DFT (r2SCAN) run on cubic La8MgAl7O24 (space group Pm-3m, No. 221) finished: elastic modulus c11 = 313 GPa, elastic modulus c12 = 146 GPa, elastic modulus c44 = 135 GPa
DFT (r2SCAN) run on dhcp yttrium (space group P63/mmc, No. 194) finished: absorption cross section per unit volume of a small sphere in water from 400 to 700 nm = 21 μm²/μm³, absorption cross section per unit volume of a small sphere in water from 700 to 1350 nm = 6.3 μm²/μm³
r²SCAN+U+rVV10 shifted to the HSE06 gap run on FeUBr6 (space group C2/m) finished: lowest photon energy with direct absorption coefficient α_dir ≥ 1 μm⁻¹ = 3.77 eV, calculated offset of the absorption onset above the band gap = 0.89 eV, lowest photon energy with direct absorption coefficient α_dir ≥ 10 μm⁻¹ = 4.06 eV, absorption coefficient at 589 nm from direct transitions = 0.00 per μm, ideal PCE at 0.5 μm absorber thickness (direct transitions only) = 1.4 %
r²SCAN+rVV10 run on trigonal Cs2RbSb2Br9 (space group P-3m1, No. 164) finished: E_above_hull = 6 meV per atom, cohesion energy = 2.85 eV atom⁻¹, mass per unit volume = 4.29 g/cc, formation energy with SOC = -1.316 eV atom⁻¹